First-principles data

crystal, space group, system, theory, result
ordered Ge0.5Si0.5O2, "P21/c, no. 14", -, PBEsol, hole mass (harmonic mean over directions) 1.262 m_e
tungsten dinitride, "P63/mmc, no. 194", -, MS2, theoretical smallest direct gap 1.770 eV
gallium aluminum arsenide GaAl2As3, "P3m1, no. 156", on the lattice of GaAl2P3, PET-MAD-S 1.6 (machine-learned potential), elastic constant C44 35.34 GPa
Mn-Fe compound MnFe7, "P2/m, no. 10", -, LDA, magnetic moment 1.96 μB/atom
indium niobium sulfide InNbS4, "P-6m2, no. 187", -, PBE+D3(BJ), density of states within about 0.2 eV of the Fermi level 0.959 states/eV per atom
WO2Cl, "P4/mmm, no. 123", -0.8% biaxial strain in the (001) plane, PET-OMat-S (machine-learned potential), "energy relative to the unstrained cell 3.654 meV/atom; mean in-plane stress, positive in tension -3.975 GPa"
titanium tin sulfide TiSnS4, "P-3m1, no. 164", "+1.6% biaxial strain in the (0001) plane, other dimensions held", GW (G0W0 from PBE), theoretical smallest direct gap 1.530 eV
wurtzite aluminium phosphide, -, -3.6% biaxial strain in the (11-20) plane, WC, "hole mass (harmonic mean over directions) 0.390 m_e; energy relative to the unstrained cell 27.32 meV/atom; mean in-plane stress, positive in tension -5.725 GPa"